Calculations on the band of the Al-C stretch of CH3 bonded to Al (mixed with the antisymmetric Al-O stretch of O bonded to two Al and C; one mode per cell) at the reacting site after the step O-SiMe3* + [AlMe2(OiPr)]2 → O-Al2Me3(OiPr)2* + SiMe4 (earlier: SiMe3(NMe2) binds at O-H and loses NMe2 as HNMe2) on α-cristobalite SiO2(101) with 4.9 single silanols per nm² (1.6 nm² cell) with r²SCAN+rVV10 (remark: the product may have lower forms) yield an average bond length for the stretching mode of 1.949 Å and an axial component of the bond's Cartesian interatomic force constant of 12.5 eV/Å².